Calculated properties

Formula  Case  Method  Remark  Quadrupole coupling constant C_Q of ¹¹⁵In [MHz]
InGaZnO$_{4}$ (amorphous, low density, 5.24 g/cm³)  In atom (bonded to 5 O; 3.94 Å from the defect) at interstitial H (charge -1; as H on metal; nearest metals In at 1.8 Å, In at 2.8 Å, Ga at 3.0 Å, Zn at 3.2 Å and In at 3.3 Å)  LAK on r²SCAN geometries  such values missed their lab check, which had only other elements; a learned potential made the glass; usually not the lowest form at this charge; includes a lasting rearrangement of the glass  -254